formula  space group  case  functional  energy of formation [eV]
CoGa$_4$Al  I4/mcm  neutral antisite gallium on the aluminum sublattice, 24-atom simulation cell, with respect to the elemental phases  DFT (r2SCAN)  0.21
CaB$_2$S$_4$  Cc  neutral antisite boron on the sulfur sublattice (site 2 of 4), 42-atom simulation cell, with respect to the elemental phases  MACE-MPA-0 (machine-learned potential)  2.57